Computed values

r2SCAN run on Ag2Al in #129, In at the Ag position (next to 12 Ag), 1 in 16 (remark: doubtful) finished: D(E) averaged from about 0.4 eV below to about 0.4 eV above EF = 0.342 states/eV per atom
r2SCAN run on CaYAgCu in #216, neutral Ca on the Y site, 32-atom cell finished: D(E) averaged from about 0.4 eV below to about 0.4 eV above EF = 0.666 states/eV per atom